Simulation summary

ωB97M-V//r²SCAN+rVV10 gives atomic Cl adsorbed on dried amorphous SiO2, with strained, exposed Si and 1.4 free OH per nm² (θ = 0.69 nm⁻²) (remark: the same calculation in r2SCAN+rVV10 missed its lab check; one small patch, and a learned potential made the glass; the surface is metastable, as it has a lower form) an electronic adsorption energy ΔE$_{ads}$, exothermic negative of -0.52 eV and a ΔE$_{ads}$ relative to ½ Cl$_{2}$(g) of 0.73 eV.

binary-encounter-Bethe (BEB) theory on Hartree-Fock orbitals with an ωB97M-V threshold predicts that gaseous HfCl3(NMe2) (name: trichloro(dimethylamido)hafnium) (remark: not checked against measurements; Hartree-Fock's electronic state may differ from DFT's) has a total electron impact ionisation cross-section at 70 eV of 19.8 Å², a total electron impact ionisation cross-section at 100 eV of 19.3 Å², a total electron impact ionisation cross-section at 200 eV of 15.2 Å², a total electron impact ionisation cross-section at 500 eV of 8.91 Å² and a total electron impact ionisation cross-section at 1000 eV of 5.39 Å².

PBEsol ΔSCF on r²SCAN+rVV10 geometries gives a C atom (in CH3; bonded to 3 H, and to 3 Rh of the surface; one of 2 alike) of reacted InMe3 (split into CH3In (on Rh) and 2 × CH3 (on Rh)) on adsorbate-free Rh(111) (θ = 1.01 nm⁻²) (remark: not checked against measurements; other products may be lower) a C 1s core-level shift relative to C bonded to 3 H and In in gas-phase InMe3, with the work function of the adsorbate-free surface added of 0.03 eV.

transition-state theory on rev-vdW-DF2//r²SCAN+rVV10 predicts that the reaction AlEt3 → AlEt2* + Et* (AlEt3 = triethylaluminium) at a full inhibitor layer of butanethiol (bound by BuSH → C4H9S* + ½ H2; 5.9 per nm²), less one molecule per cell, on clean molybdenum (110) surface (in-plane cell area 1.54 nm², pressure of the gas 10 Pa) (remark: not checked against measurements; from a constrained structure, not a true saddle; the inhibitors move aside, over an unknown barrier; the top may be a constrained point on the way into the layer; with estimated vibrations) has a log10(net TOF / s⁻¹) at 150 °C, without competing reactions of -36.5, a log10(net TOF / s⁻¹) at 250 °C, without competing reactions of -30.0 and a log10(net TOF / s⁻¹) at 350 °C, without competing reactions of -25.5.